compound	symmetry	case	method	remark	result
delafossite AgInO2	R-3m	-1% uniaxial strain along [11-20]	DFT (LDA)	-	strain-induced change in total energy 0.605 meV atom⁻¹; uniaxial stress (+ tensile, − compressive) -1.356 GPa
O2Si	Ibam, #72	under biaxial strain of -2.4% in the (010) plane	DFT-PBEsol	-	strain-induced change in total energy 3.904 meV atom⁻¹; mean in-plane stress σ_∥ (positive = tensile) -2.017 GPa
AlAs2Ga2InSb2	Cm, #8	-3% [001] uniaxial strain	DFT-PBEsol	-	strain-induced change in total energy 6.421 meV atom⁻¹; uniaxial stress (+ tensile, − compressive) -2.495 GPa
AlN	P42/mnm, #136	-1.5% [110] uniaxial strain	SCAN	-	strain-induced change in total energy 2.472 meV atom⁻¹; uniaxial stress (+ tensile, − compressive) -4.793 GPa
post-perovskite MgGeO3	Cmcm	+2% biaxial strain in the (010) plane, other dimensions held	PET-MAD-S 1.6+D3(BJ) (machine-learned potential)	-	strain-induced change in total energy 10.94 meV atom⁻¹; mean in-plane stress σ_∥ (positive = tensile) 9.298 GPa
BrNTi	R-3m, #166	-2% [11-20] uniaxial strain	optB88-vdW	-	strain-induced change in total energy 2.803 meV atom⁻¹; uniaxial stress (+ tensile, − compressive) -2.787 GPa
S2Se2Sn5Te	R3m, #160	under biaxial strain of -2.4% in the (10-10) plane	DFT-r2SCAN	doubtful: the cell's symmetry or starting geometry may have kept it from a lower structure	strain-induced change in total energy 8.787 meV atom⁻¹; mean in-plane stress σ_∥ (positive = tensile) -0.963 GPa
MoIr3	P63/mmc	+1.5% biaxial strain in the (0001) plane, other dimensions held	PET-OMat-S (machine-learned potential)	-	strain-induced change in total energy 12.83 meV atom⁻¹; mean in-plane stress σ_∥ (positive = tensile) 9.630 GPa
AgK2O4Sb	I-4, #82	under biaxial strain of -1% in the (001) plane	DFT-PBEsol	-	strain-induced change in total energy 0.678 meV atom⁻¹; mean in-plane stress σ_∥ (positive = tensile) -0.563 GPa
AlSnTe3	P-31m, #162	under biaxial strain of -1% in the (0001) plane	rVV10	-	strain-induced change in total energy 2.026 meV atom⁻¹; mean in-plane stress σ_∥ (positive = tensile) -0.994 GPa
Mg3O4Zn	P4/mmm, #123	under uniaxial strain of -4.5% in the [100] direction, other dimensions fixed	rigid-ion Morse (force field)	-	strain-induced change in total energy 20.80 meV atom⁻¹; uniaxial stress (+ tensile, − compressive) -16.63 GPa
BeO	I4/m, #87	under biaxial strain of +4.5% in the (001) plane	Tersoff (force field)	-	strain-induced change in total energy 38.26 meV atom⁻¹; mean in-plane stress σ_∥ (positive = tensile) 13.50 GPa
MnCo3Ga4	P4/mmm	+1% uniaxial strain along [001]	PET-OMat-S (machine-learned potential)	doubtful: it relaxed to a cell whose proportions differ from the given one's by over 8%	strain-induced change in total energy 0.270 meV atom⁻¹; uniaxial stress (+ tensile, − compressive) 0.721 GPa
zinc-blende GaSb	-	+2.4% biaxial strain parallel to (111), zero out-of-plane strain	r2SCAN+rVV10	-	strain-induced change in total energy 13.17 meV atom⁻¹; mean in-plane stress σ_∥ (positive = tensile) 2.890 GPa
Cd4S4SeZn	R3m, #160	under biaxial strain of +3.6% in the (0001) plane	DFT-r2SCAN	-	strain-induced change in total energy 19.94 meV atom⁻¹; mean in-plane stress σ_∥ (positive = tensile) 3.475 GPa
AsCaCdSbSr	Cmc21, #36	-2% [100] uniaxial strain	MS0	-	strain-induced change in total energy 3.066 meV atom⁻¹; uniaxial stress (+ tensile, − compressive) -1.620 GPa